Calculated properties

wurtzite GaN [P6_3mc, no. 186], Li_Ga–Li_i pair, charge 0, spin 1/2, about Cs symmetry, nucleus: Ga with 4 N at 1.94 to 1.95 Å, 4.36 Å from the atom with the most spin, mean of 2 alike | DD-PBE0 on HSE06 geometries (remark: the isotropic part lacks core polarization) | isotropic hf interaction constant a of ⁶⁹Ga -11.3 MHz | b(⁶⁹Ga) (axial hf term, A∥ = a + 2b) 1.12 MHz
β-Ga2O3 [C2/m, no. 12], C_O, charge -1, spin 1/2, on the O site with 3 Ga at a mean 1.87 Å, about Cs symmetry, nucleus: Ga with 4 O at 1.84 to 1.85 Å, 3.36 Å from the atom with the most spin, mean of 2 alike | PBEsol on HSE06 geometries (remark: the isotropic part lacks core polarization) | isotropic hf interaction constant a of ⁶⁹Ga -3.46 MHz | b(⁶⁹Ga) (axial hf term, A∥ = a + 2b) 0.29 MHz
3C-GaP, Mg_Ga–O_P pair, charge -1, spin 1/2, about Cs symmetry, nucleus: Ga with 4 P at 2.36 to 2.37 Å, 3.9 Å from the atom with the most spin | r2SCAN on HSE06 geometries (remark: the isotropic part lacks core polarization; in a test radical the isotropic part was over 25% off the all-electron value) | isotropic hf interaction constant a of ⁶⁹Ga 95.0 MHz | b(⁶⁹Ga) (axial hf term, A∥ = a + 2b) 4.74 MHz
zinc blende GaAs [F-43m, no. 216], N_As–Si_Ga pair, charge 0, spin 1/2, about Cs symmetry, nucleus: Ga with 1 N at 2.16 Å and 3 As at 2.50 to 2.51 Å, 3.34 Å from the atom with the most spin, mean of 2 alike | DD-PBE0 on HSE06 geometries (remark: this charge is never the stable one; probably depends on the cell's size; the isotropic part lacks core polarization) | isotropic hf interaction constant a of ⁶⁹Ga 528 MHz | b(⁶⁹Ga) (axial hf term, A∥ = a + 2b) 6.39 MHz
wurtzite AlN [P63mc], Ga on Al's site next to interstitial N, charge +1, spin 1, about Cs symmetry, nucleus: Ga with 4 N at 1.89 to 1.96 Å, part of the defect, 1.96 Å from the atom with the most spin | DD-PBE0 on HSE06 geometries (remark: the isotropic part lacks core polarization) | isotropic hf interaction constant a of ⁶⁹Ga 44.3 MHz | b(⁶⁹Ga) (axial hf term, A∥ = a + 2b) 11.1 MHz